Calculated properties

## KCoO2 in I-4, biaxially strained by -1.5% in the (001) plane
PBEsol+U results
net moment: 0.00 μB/atom

## Co2PBr in P-6m2
rev-vdW-DF2 results
net moment: 0.41 μB/atom

## MnFeB8 in P2/m, +2.25% shear, axes [100] and [010]
r2SCAN meta-GGA results
net moment: 0.05 μB/atom

## CrMnSe2 in P-3m1, at 2.5 GPa
r2SCAN meta-GGA results
remark: not the ground state
net moment: 2.00 μB/atom

## Ba2RuTaO6 in P4/mmm
DFT (PBEsol) results
net moment: 0.09 μB/atom

## Ba2MnHgS4 in P4/mmm, ferromagnetic (100) sheets with alternating magnetization
DFT (PBE) results
net moment: 0.00 μB/atom

## cubic perovskite KNiF3, +1.2% uniaxial deformation along [110]
DFT (PBE) results
net moment: 0.00 μB/atom

## CdI2-type CoBr2
DFT (PBE) results
net moment: 1.00 μB/atom

## RbFeF4 in P4/mmm
SCAN results
net moment: 0.00 μB/atom

## Cr3Pb in Pm-3n, at the lattice parameters of Cr3Ga
LAK results
net moment: 0.00 μB/atom

## W4CoNi in R-3m, external pressure of 6 GPa
DFT (PBEsol) results
net moment: 0.14 μB/atom

## TiIn2Bi2As in P-6m2
PBE+D3(BJ) results
remark: not the ground state
net moment: 0.18 μB/atom

## CoO2, freestanding sheet, uniaxial ΔL/L0 = +3.2% along the in-plane direction orthogonal to a shortest lattice vector
WC results
net moment: 0.33 μB/atom

## CoPt in Pm-3m, at the lattice parameters of CoFe
DFT (PBEsol) results
net moment: 0.69 μB/atom
lab value: unstrained CoPt (CuAu type, P4/mmm): saturation moment per atom = 1 μB (0 K, ordered state)

## CsCoO2 in Cmce
PBE+U results
net moment: 0.00 μB/atom

## VPtTe4 in P2/m, +1.5% uniaxial deformation along [001]
PBE+D3(BJ) results
net moment: 0.27 μB/atom

## PtCo2Ni in P3m1
DFT (PBEsol) results
net moment: 1.10 μB/atom

## Fe2ZrWO8 in Amm2
DFT (PBE) results
remark: not the ground state
net moment: 0.83 μB/atom

## TiBiFe2O6 in C2/m
r2SCAN meta-GGA results
remark: not the ground state
net moment: 0.53 μB/atom

## CoCrCl6, freestanding sheet
DFT (PBEsol) results
net moment: 0.38 μB/atom

## B-phase VO2, +2.25% shear, axes [010] and [100]
DFT (PBE) results
net moment: 0.33 μB/atom

## Sr2GaMnO5F in Pmmm, +3% shear, axes [100] and [001]
r2SCAN meta-GGA results
remark: not the ground state
net moment: 0.30 μB/atom

## Ba2ZrVS6 in P-3m1, biaxially strained by +0.75% in the (11-20) plane
DFT (PBE) results
net moment: 0.06 μB/atom

## VTaO4 in Cmmm, external pressure of 20 GPa
PW91 results
net moment: 0.33 μB/atom